First-principles data

formula & space group & system & functional & lattice constant a [Å] & lattice constant b [Å] & lattice constant c [Å] & mean distance from the doped site to its 4 nearest neighbours [Å] & change in volume per atom [%] \\
\hline
In$_2$GaAsSb$_2$ & Imm2 & Cd$_{\mathrm{In}}$, 25% Cd & r2SCAN & 4.262 & 13.38 & 6.387 & 2.762 & -1.294 \\